| crystal | system | functional | remark | log10 of the equilibrium fractional coverage by the intact molecule, ignoring reactions (250 °C) |
|---|---|---|---|---|
| (0001) surface of β-Si3N4 with 6.0 OH and 6.0 NH groups per square nanometre | tricarbonyl(trimethylenemethane)ruthenium adsorbed, 1.50 nm² cell, gas at 10 Pa | transition-state theory on optB88-vdW//r2SCAN+rVV10 | not checked against measurements; the slab has a lower form | -7.4 |
| methylated amorphous SiO2 with 2.8 × 10¹⁴ Si-CH3/cm² and 1.4 × 10¹⁴ OH/cm² (SiOCH model) | bis(cyclopentadienyl)ruthenium adsorbed on a full inhibitor layer of acetic acid (bound by AcOH + OH* → C2H3O2* + H2O; 0.7 per nm²), 1.45 nm² cell, gas at 10 Pa | transition-state theory on rev-vdW-DF2//r2SCAN+rVV10 | not checked against measurements; one patch of a glass that a learned potential made; the slab may have a lower form; with estimated vibrations | -8.3 |
| bare Ru(0001) | RuO4 adsorbed on a full inhibitor layer of trichloro(propyl)silane (bound by Si(nPr)Cl3 → SiC3H7Cl* + 2 Cl*; 1.3 per nm²), 1.57 nm² cell, gas at 10 Pa | transition-state theory on optB88-vdW//r2SCAN+rVV10 | not checked against measurements; with estimated vibrations | 0.0 |
| pristine W(110) | (cyclopentadienyl)trimethoxohafnium adsorbed on a full inhibitor layer of acetylacetone (enol) (bound by Hacac → C5H7O2* + ½ H2; 2.7 per nm²), less one molecule per cell,, 1.48 nm² cell, gas at 10 Pa | transition-state theory on optB88-vdW//r2SCAN+rVV10 | not checked against measurements; with estimated vibrations | -0.9 |